Relaxed structures from a DFT study of the reaction H2O* + O* → 2 OH* on Rh(111) precovered with 11.9 O per nm²

They can include metastable forms and reference structures, such as a clean host or a free molecule. Learned potentials proposed many of the starting structures, and made any amorphous part.

A slab (O12Rh64), relaxed in rev-vdW-DF2 with the first 32 atoms held:
76
Lattice="10.7803 0 0 -5.3901 9.336 0 0 0 22.5" pbc="T T F"
Rh 0 1.556 6
Rh 2.695 1.556 6
Rh 5.39 1.556 6
Rh 8.085 1.556 6
Rh -1.347 3.89 6
Rh 1.347 3.89 6
Rh 4.043 3.89 6
Rh 6.738 3.89 6
Rh -2.695 6.224 6
Rh 0 6.224 6
Rh 2.695 6.224 6
Rh 5.39 6.224 6
Rh -4.043 8.558 6
Rh -1.348 8.558 6
Rh 1.348 8.558 6
Rh 4.043 8.558 6
Rh 1.347 0.778 8.2
Rh 4.043 0.778 8.2
Rh 6.738 0.778 8.2
Rh 9.433 0.778 8.2
Rh 0 3.112 8.2
Rh 2.695 3.112 8.2
Rh 5.39 3.112 8.2
Rh 8.085 3.112 8.2
Rh -1.347 5.446 8.2
Rh 1.347 5.446 8.2
Rh 4.043 5.446 8.2
Rh 6.738 5.446 8.2
Rh -2.695 7.78 8.2
Rh 0 7.78 8.2
Rh 2.695 7.78 8.2
Rh 5.39 7.78 8.2
Rh 8.081 4.672 10.345
Rh 5.387 0.003 10.392
Rh 1.346 2.336 10.378
Rh 4.047 2.335 10.377
Rh 6.745 2.325 10.363
Rh 9.437 2.321 10.363
Rh 0.014 4.672 10.363
Rh 2.705 4.675 10.371
Rh 5.385 4.679 10.37
Rh -1.335 7.002 10.363
Rh 1.354 7.012 10.382
Rh 4.03 7.01 10.391
Rh 6.726 7.003 10.37
Rh -2.693 9.333 10.377
Rh 2.69 9.326 10.382
Rh 5.39 9.326 10.371
Rh -1.403 3.924 12.49
Rh 6.814 3.95 12.548
Rh -2.707 6.13 12.548
Rh -0.039 1.638 12.6
Rh 8.105 1.639 12.614
Rh 1.259 3.885 12.6
Rh -0.06 6.168 12.614
Rh 5.411 6.213 12.622
Rh 2.675 1.569 12.668
Rh 5.417 1.597 12.705
Rh 4.058 3.916 12.722
Rh -4.055 8.534 12.722
Rh -1.368 8.517 12.705
Rh 2.652 6.203 12.802
Rh 1.335 8.567 12.77
Rh 4.041 8.608 12.802
O 1.283 0.845 13.832
O 2.607 3.137 13.832
O 5.567 3.226 13.844
O -2.704 7.572 13.844
O 4.024 0.791 13.85
O 6.799 0.88 13.869
O 9.433 0.981 13.893
O 1.173 5.346 13.893
O 4.122 5.454 13.893
O -0.057 7.678 13.869
O 5.424 7.71 13.893
O 2.676 7.793 13.936
